formula; symmetry; case; theory; remark; highest Γ-point phonon frequency [cm⁻¹]; observed
BaCaAs2; P-6m2, hexagonal; +2% uniaxial strain along [1-100], other dimensions held; SG4; without LO-TO splitting; 220; -
Li8Al; I4/mmm; -; GGA-PBEsol; without LO-TO splitting; 343; -
TlInMo2O8; P-3m1; -; SevenNet-0 (machine-learned potential); without LO-TO splitting; 906; -
Ga3BN3As; P3m1, trigonal; -; HSE; without LO-TO splitting; 937; -
Ir2AuZn3; Cmmm; -; SOGGA; without LO-TO splitting; 231; -
TaNiP; P63/mmc, hexagonal; -; GGA-PBEsol; without LO-TO splitting; 492; -
Ca3ZnO4; Cmmm, orthorhombic; -; GGA-PBEsol; without LO-TO splitting; 513; -
Ti2Se; P63/mmc, hexagonal; -3.6% biaxial strain in the (0001) plane; SevenNet-l3i5 (machine-learned potential); without LO-TO splitting; 333; -
C15 NbCr2; Fd-3m; +1.6% uniaxial strain along [001]; GGA-PBEsol; without LO-TO splitting; 413; -
Ga2Al2N3As; P3m1, trigonal; -; r²SCAN; without LO-TO splitting; 704; -
ScVB4; P6/mmm, hexagonal; -; PET-OMAD-S (machine-learned potential); without LO-TO splitting; 852; -
NiAs-type NbS; -; +2% uniaxial strain along [1-100]; DFT-LDA; without LO-TO splitting; 404; -
Sn3Ge5; Amm2; -; GFN1-xTB (tight binding); without LO-TO splitting; 244; -
CdHg4Se5; I-4; -; r²SCAN; without LO-TO splitting; 181; -
δ-GaSe; P63mc; +1% uniaxial strain along [1-100]; rVV10; without LO-TO splitting; 286; unstrained GaSe (ε, P-6m2): highest zone-centre phonon 307.8 cm⁻¹ (single crystal, 298 K, A1', highest Raman-active mode, Raman scattering)
Ca2PdNiZn; Imm2, orthorhombic; +3% biaxial strain in the (001) plane; PET-OMat-S (machine-learned potential); without LO-TO splitting; 193; -
PbP2Te4; R-3m; -; DFT-LDA; without LO-TO splitting; 269; -
Cr3Si; Pm-3n; -3% biaxial strain in the (111) plane; GGA-PBEsol; without LO-TO splitting; 462; -
LaCuS2; P3m1; +2.25% shear strain between [0001] and [1-100]; HSE; without LO-TO splitting; 311; -
MgZn4O5; I-4m2, tetragonal; -; PET-MAD-S 1.6 (machine-learned potential); without LO-TO splitting; 622; -
CaYIr4; F-43m, cubic; +3% biaxial strain in the (001) plane, other dimensions held; HSE; without LO-TO splitting; 216; -
Ti4Zn; I4/mmm, tetragonal; -; GGA-PBEsol; without LO-TO splitting; 263; -
TiNbCN; P4mm, tetragonal; -; GGA-PBEsol; without LO-TO splitting; 688; -
baddeleyite-type TiO2; P21/c; -; GGA-PBEsol; without LO-TO splitting; 779; TiO2 (rutile, P42/mnm): highest zone-centre phonon 826 cm⁻¹ (Raman-active B2g mode)